Computed values

At the HSE06 level, HfPdCu4 [F-43m] shows an energy of formation of -0.3 eV per atom.
According to PBEsol, RbKLiBi [P21/m] has an energy of formation of -0.4 eV per atom.
At the r2SCAN level, Zr2Se [No. 194] shows an energy of formation of -1.0 eV per atom.
At the LDA level, YRb3Br6 [No. 148] shows an energy of formation of -2.3 eV per atom.
At the PBEsol level, Ta2GeSi3 [No. 5] shows an energy of formation of -0.5 eV per atom.
At the r2SCAN level, ZrTiB2 [No. 38] shows an energy of formation of -0.8 eV per atom.
At the r²SCAN+rVV10 level, NaMgSb [P4/nmm] (remark: doubtful: it includes the strain energy of another functional's geometry) shows an energy of formation of -0.6 eV per atom.
According to HSE06, CoCN2 [No. 166] has an energy of formation of 0.3 eV per atom.
According to PBEsol, Fe5S4 [I4/m] has an energy of formation of -0.5 eV per atom.
At the MS-B86bl level, Ca2Al2S5 [Ima2] shows an energy of formation of -1.5 eV per atom.
According to rVV10, As4SeS [P-1] has an energy of formation of 0.0 eV per atom.
According to AM05, TiPtNi2 [Cmcm] (remark: doubtful: it includes the strain energy of another functional's geometry) has an energy of formation of -0.7 eV per atom.
According to AM05, In4Ga2Sb3As3 [P3m1] has an energy of formation of -0.1 eV per atom.
According to PBEsol, Li6NCl3 [No. 164] has an energy of formation of -1.3 eV per atom.
At the r2SCAN level, Co2MgCa2 [No. 71] (remark: doubtful: it relaxed to a cell whose proportions differ from the given one's by over 8%) shows an energy of formation of 0.2 eV per atom.
According to MACE-MPA-0 (machine-learned potential), AuCsTe [No. 63] has an energy of formation of -0.7 eV per atom.